Calculated properties

Within PBEsol, monoclinic Ge1 Mg1 N2 (space group P2₁/c) (+1% (010) biaxial strain) is found to have a longest N–X distance (X = first-shell neighbor) of 2.140 Å and a perpendicular strain ε⊥ along the (010) normal of -1.023 %.
Within r2SCAN, monoclinic C1 N1 Nb2 (space group C2/m) ([100] axis strained uniaxially by +1.5%) is found to have a longest N–X distance (X = first-shell neighbor) of 2.364 Å and an average transverse strain of -0.319 %.
GeSi2N4 (space group Cc) (-2% uniaxial strain along [001]) was studied in PBEsol, where its longest N–X distance (X = first-shell neighbor) equals 1.847 Å and its average transverse strain equals 0.384 %.
orthorhombic ordered Ta₀.₂Nb₀.₈N (space group Amm2) (+2.25% (001) biaxial strain) was studied in r2SCAN, where its longest N–X distance (X = first-shell neighbor) equals 2.277 Å and its perpendicular strain ε⊥ along the (001) normal equals -1.175 %.
Within r2SCAN, B3N2P (space group Imm2) is found to have a longest N–X distance (X = first-shell neighbor) of 1.667 Å.
orthorhombic C1 Hf4 N3 (space group Cmmm) ([010] axis strained uniaxially by -1.5%) was studied in PBEsol, where its longest N–X distance (X = first-shell neighbor) equals 2.282 Å and its average transverse strain equals 0.226 %.
monoclinic ordered Si₂.₅Ge₀.₅N₄ (space group Cc) (+2% (001) biaxial strain) was studied in r2SCAN, where its longest N–X distance (X = first-shell neighbor) equals 1.861 Å and its perpendicular strain ε⊥ along the (001) normal equals -1.038 %.
orthorhombic C1 N2 Zr3 (space group Immm) was studied in PBEsol, where its longest N–X distance (X = first-shell neighbor) equals 2.312 Å.